Formula & Space group & System & Functional & Computed minimum vertical band gap [eV] \\
\hline
NbTe2Cl2 & C2/m & - & r2SCAN+rVV10 & 0.332 \\
CsYHgBr6 & P312 & pressurized to 1 GPa & evGW0@r2SCAN & 4.365 \\